With GGA-PBEsol, we obtain for tetragonal perovskite TiPbO$_3$ (-2% (110) biaxial strain) a reciprocal of the direction-averaged inverse hole effective mass of 0.451 m0, an E(ε) − E(0) of 6.494 meV atom⁻¹ and an average in-plane normal stress (+ tensile, − compressive) of -4.134 GPa.

Calculations on ordered Mg$_{0.25}$Cd$_{0.25}$Zn$_{0.5}$Se (Pm) with GGA-PBE yield a reciprocal of the direction-averaged inverse hole effective mass of 0.308 m0.

Calculations on Sn3S5Se (P3m1) (-2.25% biaxial strain in the (0001) plane) with PBE+D3(BJ) yield a reciprocal of the direction-averaged inverse hole effective mass of 0.470 m0, an E(ε) − E(0) of 11.06 meV atom⁻¹ and an average in-plane normal stress (+ tensile, − compressive) of -3.511 GPa.

Calculations on Ag$_3$PS$_3$ (R3c) with GGA-PBEsol yield a reciprocal of the direction-averaged inverse hole effective mass of 0.516 m0.

Calculations on MoTe$_4$Br (P$\bar{1}$) (at p = 4 GPa) with GGA-PBE yield a reciprocal of the direction-averaged inverse hole effective mass of 0.595 m0.

Calculations on ordered In$_{0.25}$Ga$_{0.75}$Se (Cm) with rev-vdW-DF2 yield a reciprocal of the direction-averaged inverse hole effective mass of 0.142 m0.

With revTPSS, we obtain for ordered Ba$_{0.25}$Ca$_{1.75}$ZnS$_3$ (Pm) a reciprocal of the direction-averaged inverse hole effective mass of 0.734 m0.

With r²SCAN, we obtain for ordered Zr$_{0.5}$Hf$_{0.5}$O$_2$ (P2$_1$) (remark: doubtful) a reciprocal of the direction-averaged inverse hole effective mass of 2.553 m0.

With GGA-PBE, we obtain for SnGe$_2$O$_6$ (C2) (biaxially strained by +2% in the (010) plane, cell otherwise fixed) (remark: doubtful) a reciprocal of the direction-averaged inverse hole effective mass of 5.089 m0.

With GLLB-SC, we obtain for SnGeSeTe (Pmn21) (+1.5% uniaxial strain along [100]) a reciprocal of the direction-averaged inverse hole effective mass of 0.195 m0.

Calculations on SbP$_4$TaO$_{10}$ (Pc) with r2SCAN+D3(BJ)-ATM (remark: doubtful) yield a reciprocal of the direction-averaged inverse hole effective mass of 1.677 m0.

Calculations on ordered Zr$_{0.25}$Ti$_{0.75}$O$_2$ (P2/m) (+1.5% (100) biaxial strain) with GGA-PBEsol yield a reciprocal of the direction-averaged inverse hole effective mass of 2.131 m0.

Calculations on Si$_2$GeO$_6$ (C2) (uniaxial [010] strain of +1%, laterally clamped) with optB88-vdW (remark: doubtful) yield a reciprocal of the direction-averaged inverse hole effective mass of 3.572 m0.

Calculations on Ga2Si2O7 (C2/c) with GGA-PBEsol (remark: doubtful) yield a reciprocal of the direction-averaged inverse hole effective mass of 3.781 m0.

Calculations on ordered Ge$_{0.8}$Si$_{0.2}$ (C2/m) with GGA-PBE (remark: doubtful: the gap is so narrow that the bands may be inverted) yield a reciprocal of the direction-averaged inverse hole effective mass of 0.041 m0.

With GGA-PBE, we obtain for w-BN (P6$_3$mc) (+0.75% (0001) biaxial strain) a reciprocal of the direction-averaged inverse hole effective mass of 0.698 m0, an E(ε) − E(0) of 2.078 meV atom⁻¹ and an average in-plane normal stress (+ tensile, − compressive) of 7.558 GPa.

Calculations on CuSbSe2O8 (Pm) with GGA-PBEsol (remark: doubtful: the gap is so narrow that the bands may be inverted) yield a reciprocal of the direction-averaged inverse hole effective mass of 0.942 m0.

Calculations on TiSi2O6 (C222) with r²SCAN yield a reciprocal of the direction-averaged inverse hole effective mass of 2.096 m0.

Calculations on ordered MgS$_{0.2}$Te$_{0.8}$ (R3m) with GGA-PBEsol yield a reciprocal of the direction-averaged inverse hole effective mass of 0.492 m0.

With r²SCAN, we obtain for GaScO$_3$ (Pm$\bar{3}$m) a reciprocal of the direction-averaged inverse hole effective mass of 0.710 m0, a G$_{VRH}$ of 101.0 GPa, a Young's modulus (Voigt–Reuss–Hill average) of 261.0 GPa, an elastic stiffness c11 of 392.1 GPa and an elastic stiffness c12 of 117.5 GPa.

With r²SCAN, we obtain for ordered Na$_{0.5}$Li$_{0.5}$BiO$_3$ (R3) (remark: doubtful) a reciprocal of the direction-averaged inverse hole effective mass of 6.223 m0.

Calculations on Ga3PAs2 (Cmc21) (on the lattice of Al3PAs2) with GGA-PBEsol yield a reciprocal of the direction-averaged inverse hole effective mass of 0.137 m0.

With LDA, we obtain for SnMgO$_2$ (P4mm) (remark: doubtful) a reciprocal of the direction-averaged inverse hole effective mass of 1.600 m0.

With rev-vdW-DF2, we obtain for WO$_2$Br$_2$ (Pmma) (uniaxial [100] strain of +0.5%) a reciprocal of the direction-averaged inverse hole effective mass of 1.175 m0, an E(ε) − E(0) of 0.367 meV atom⁻¹ and a uniaxial stress (+ tensile, − compressive) of 1.052 GPa.